Simulation summary

compound  space group  case  functional  on-site force constant (stiffest axis, with all other atoms held) [eV/Å²]  on-site force constant (middle axis, with all other atoms held) [eV/Å²]  on-site force constant (softest axis, with all other atoms held) [eV/Å²]
diamond cubic Si  -  oxygen-oxygen pair (Oᵢ–Oᵢ), charge 0, Cs symmetry, atom: the other of the defect's two O, with 2 Si as neighbours  r²SCAN  49.2  12.4  1.98
α-quartz SiO₂  P3₂21, #154  phosphorus-hydrogen pair (P_Si–Hᵢ), charge 0, C1 symmetry, atom: the defect's P, with 1 H and 4 O as neighbours  r²SCAN  51.8  49.9  48.0